r2SCAN with HSE06 band edges run on AgCuHgGeS₄ in I-4, vanadium substituting for Cu (remark: further charges may be stable) finished: unpaired electron number in the q = +2 state = 2, unpaired electron number in the q = +1 state = 3
r2SCAN with HSE06 band edges run on NaW₂O₅(AsO₄) in P2₁2₁2₁, interstitial H (remark: further charges may be stable) finished: unpaired electron number in the q = +1 state = 0.00, unpaired electron number in the q = 0 state = 1
r2SCAN with HSE06 band edges run on Li8N2Se in I41md, Si on N's site (remark: further charges may be stable) finished: unpaired electron number in the q = +3 state = 0.00, unpaired electron number in the q = 0 state = 1, unpaired electron number in the q = -1 state = 0.00
r2SCAN with HSE06 band edges run on ordered ZnSe₀.₅S₀.₅ in R3m, Ce substituting for Zn, site 3a at 0 0 0.49 (remark: further charges may be stable) finished: unpaired electron number in the q = +1 state = 1, unpaired electron number in the q = 0 state = 2
r2SCAN with HSE06 band edges run on Ba2MgSi2O7 in P-421m, N on O's site, site 2c at 0 0.5 0.86 finished: unpaired electron number in the q = +1 state = 2, unpaired electron number in the q = 0 state = 1, unpaired electron number in the q = -1 state = 0.00
r2SCAN with HSE06 band edges run on Ta2O5 in Cm, Hf on Ta's site, site 2a at 0.48 0 0.45 finished: unpaired electron number in the q = +1 state = 0.00, unpaired electron number in the q = 0 state = 1, unpaired electron number in the q = -1 state = 0.00
r2SCAN with HSE06 band edges run on ordered Sr₀.₅Ca₀.₅F₂ in R-3m, F self-interstitial finished: unpaired electron number in the q = +1 state = 0.00, unpaired electron number in the q = 0 state = 1, unpaired electron number in the q = -1 state = 0.00
r2SCAN with HSE06 band edges run on Li₅AlO₄ in Pbca, O self-interstitial finished: unpaired electron number in the q = +1 state = 1, unpaired electron number in the q = 0 state = 0.00, unpaired electron number in the q = -1 state = 1, unpaired electron number in the q = -2 state = 0.00